Computed values

Experiment gives GaN (P63mc) an electron affinity of 4.1 eV (n-type).
Task: estimate the BLYP result for the zinc-blende GaN (110) surface (6.4 Å slab).
Answer: electron affinity 4.15 eV

Q: What does GGA-PBE give for a freestanding sheet of MoWTe4 (Pmmn, No. 59) (2-layer)?
A: The electron affinity is 3.65 eV.

Q: What does r²SCAN give for a freestanding sheet of MoWS2Se2 (Cm, No. 8) (3-layer)?
A: The electron affinity is 4.12 eV.

Task: estimate the GGA-PBE result for the Cd2SSe (11-20) surface (R3m, No. 160) (8.4 Å slab).
Answer: electron affinity 4.27 eV

Q: What does GGA-PBE give for the Ga2InAs3 (100) surface (Imm2, No. 44) (6.1 Å slab)?
A: The electron affinity is 4.68 eV.

Task: estimate the DFT-LDA result for the Cd4BeSe2Te3 (010) surface (Cm, No. 8) (8.7 Å slab).
Answer: electron affinity 4.26 eV

Task: estimate the GGA-PBEsol result for Ga replacing Ti (Ga_Ti) in a sheet of TiZrP2Cl2 (1 of 6 replaced) (remark: doubtful).
Answer: electron affinity 5.85 eV

Task: estimate the GGA-PBEsol result for the (001) face of jervisite (ScNaSi2O6) (10.3 Å slab).
Answer: electron affinity 3.26 eV

Q: What does PBE+D3(BJ) give for a freestanding sheet of InBiSb2Te6 (Cm, No. 8) (2-layer) (remark: doubtful)?
A: The electron affinity is 4.70 eV.

Task: estimate the HSE06@PBE result for the AlGaInP3 (010) surface (Cm, No. 8) (8.0 Å slab).
Answer: electron affinity 3.76 eV

Task: estimate the r²SCAN result for the chalcopyrite BeSiAs2 (110) surface (I-42d, No. 122) (15.1 Å slab).
Answer: electron affinity 4.76 eV

Q: What does GGA-PBEsol give for the Bi2O2Te (101) surface (I4/mmm, No. 139) (7.6 Å slab)?
A: The electron affinity is 3.20 eV.